Simulation summary

diamond cubic Si (Fd-3m), Te–Au defect pair (Te_Si–Au_Si), charge +1, spin 1, about C3v symmetry, nucleus: Au with 3 Si at 2.40 Å and 1 Te at 2.74 Å, part of the defect and with the most spin / r2SCAN on HSE06 geometries (remark: the ground state is unsure) / spin-up minus spin-down electron count in the atom's Voronoi cell 0.332 electrons
the gas-phase oxygen transfer Rh(EtCp) + N2O → RhO(EtCp) + N2 / transition-state theory with Eckart tunneling on r2SCAN-D4//ωB97X-D3(BJ) (remark: the same calculation in ωB97M-V missed its lab check on rates; needs a change of spin, so may be far slower; overstated, as the saddle lies below the reactants; a far lower saddle may exist) / log10 of the HPL rate coefficient (cm³ molecule⁻¹ s⁻¹) on the triplet PES at 100 °C -9.4 / log10 of the HPL rate coefficient (cm³ molecule⁻¹ s⁻¹) on the triplet PES at 200 °C -9.4 / log10 of the HPL rate coefficient (cm³ molecule⁻¹ s⁻¹) on the triplet PES at 300 °C -9.3 / log10 of the HPL rate coefficient (cm³ molecule⁻¹ s⁻¹) on the triplet PES at 400 °C -9.3
amorphous SiO2 with one OH group to six Si (modelled as Si36O75H6), reaction Si-O + CH3OH → Si-OCH3 + H-O of one molecule with one Si-O bond, at one 1.63 Å bond picked for a low transition state, with the attacked Si bonded to 4 O, and the leaving O to 2 Si at an angle of 138° to the bond / r2SCAN+rVV10 (remark: this method missed its lab check on reaction energies; the glass is a bond-switching model) / change in Gibbs free energy on reaction at 1 bar per gaseous species and 25 °C 0.17 eV / change in Gibbs free energy on reaction at 1 bar per gaseous species and 400 °C 0.82 eV / change in Gibbs free energy on reaction at 1 bar per gaseous species and 900 °C 1.63 eV
the aqueous cleavage of the Si-N bond of SiF3-NHSi(OH)3 (a cluster model of silicon nitride) by F⁻, 3 further explicit waters, etchant at 1 mol/L, associative path / LC-ωPBE-D3(BJ)/SMD//B3LYP-D4 (remark: this method missed its lab check; the change with temperature is unreliable; ωB97M-V's Si-N barriers are far below those from measured etch rates) / log10 of the per-bond transition state theory rate in s⁻¹ at 80 °C in 1 M etchant 5.7